First-principles data

[GGA-PBEsol] YNi2GeP in I4mm, As atom occupying a Ge lattice site (AsGe), 1 in 5: near-Fermi-level density of states (DOS, window half-width ≈ 0.4 eV) = 0.482 states/eV per atom
[GGA-PBEsol] Ga7AlP4As4 in R3m: bulk modulus K = 77 GPa
[HSE12s] ZrCuGaSe3 in Cmcm: calculated band-gap energy = 0.89 eV
[GGA-PBEsol] Hf3Ti7Ga3Sb3 in P-62m, neutral antisite Hf on the Ga sublattice (HfGa), 32-atom cell, from the pure elements: formation energy = 2.48 eV
[HSE] In5NP4 in R3m, (11-20) surface, 6.1 Å film: calculated lowest direct bandgap = 1.537 eV
[HSE] Hf2Ti2VN5 in R-3m, neutral Ti vacancy (Vac_Ti), 40-atom cell, from the pure elements (remark: doubtful: it includes the strain energy of another functional's geometry): formation energy = 2.45 eV
[BLYP+D3(BJ)] Rb2MgZnAu2Te4 in C222 (remark: doubtful: it includes the strain energy of another functional's geometry): heat of formation = -0.60 eV atom⁻¹
[GGA-PBEsol] corundum-type Ti2O3 in R-3c, In substituting for Ti, 1 in 16: substitution energy E_sub = 4.54 eV
[TASK] GeAs2Te4 in R-3m, 2D sheet, 1 layer: hole effective mass m_h* harmonically averaged over directions = 0.141 m_0
[MACE-MPA-0 (machine-learned potential)] Ga2AlAsS3 in Cm: bulk modulus K = 41 GPa
[LDA] Ba2Sr6Ca in C2/m, (100) surface plane, 6.2 Å film (remark: doubtful): near-Fermi-level density of states (DOS, window half-width ≈ 0.2 eV) = 1.127 states/eV per atom
[GGA-PBEsol] SrMgZn2Si2 in P-3m1: V/N = 19.5 Å3/atom
[r²SCAN] MgCd2HgS4 in I-42m, As atom occupying a S lattice site (AsS), 1 in 16 (remark: doubtful): substitution energy E_sub = 2.48 eV
[r²SCAN] Zr6C4NO in C2/m: near-Fermi-level density of states (DOS, window half-width ≈ 0.4 eV) = 0.245 states/eV per atom, shear modulus (VRH average) = 170.8 GPa, Hill Young's modulus E_H = 410.7 GPa, excess enthalpy over a mechanical mixture of C2/m Zr6C5O and C2/m Zr6N5O = -21.80 meV atom⁻¹, Poisson's ratio (Hill) = 0.203, longitudinal wave speed c_L in a polycrystal = 8.216 km s⁻¹
[HSE] Nb3Zr3GeSi2 in P-62m: heat of formation = -0.58 eV atom⁻¹
[SevenNet-l3i5 (machine-learned potential)] La4InSnGe4 in P4/m: V/N = 26.6 Å3/atom